Within PBE+D3, neutral Snᵢ in tin dioxide (#61) (supercell size: 48 atoms, chemical potential limit: Sn-rich) (remark: doubtful: it includes the strain energy of another functional's geometry) is found to have a defect formation energy of 4.40 eV.
Within SCAN, neutral N_C in Nb₃CN₂ (#187) (24-atom cell, chemical potentials of the pure elements) (remark: doubtful: it includes the strain energy of another functional's geometry) is found to have a defect formation energy of -2.17 eV.